Q: What does r²SCAN give for NiPd₂AlSi₂ (Pnma)?
A: The mean atomic volume is 14.0 Å³ per atom.

Q: What does r²SCAN give for Pb3ZrTi2O9 (Pmm2)?
A: The mean atomic volume is 13.6 Å³ per atom.

Task: estimate the HSE result for BaTbMgFeO5 (P4mm).
Answer: mean atomic volume 12.8 Å³ per atom

Task: estimate the r²SCAN result for USc6C6 (R-3).
Answer: mean atomic volume 13.8 Å³ per atom

Q: What does r2SCAN+rVV10 give for Be7O6S (P63)?
A: The mean atomic volume is 7.8 Å³ per atom.

Q: What does r²SCAN give for Sn₅O₆ (C2/c)?
A: The mean atomic volume is 17.9 Å³ per atom.

Q: What does r2SCAN+rVV10 give for KAlTe₂ (I4/mcm)?
A: The mean atomic volume is 31.7 Å³ per atom.

Task: estimate the r²SCAN result for HfZrOs2Ir2Al2 (P-4m2).
Answer: mean atomic volume 15.5 Å³ per atom